Q: What does DFT-PBEsol give for substitutional Cs on the Ba site in scheelite-type barium tungsten oxide (I4_1/a) (sublattice concentration 1/4)?
A: The net spin magnetization integrated over the cell is 1 μ_B and the highest spin moment of any atom is 0.087 μ_B.

Q: What does BEEF-vdW give for Hf2Mo3Si (P6_3/mmc)?
A: The electronic density of states near the Fermi level (within about 0.4 eV) is 0.720 states/eV per atom.

Q: What does hybrid DFT (HSE06) give for Sr2Sn(001) surface (Pnma) (d_slab = 5.0 Å)?
A: The calculated minimum direct energy gap is 0.244 eV.

Task: estimate the DFT (LDA) result for MgZr3Sc3Sn (Pm).
Answer: volume 21 A^3/atom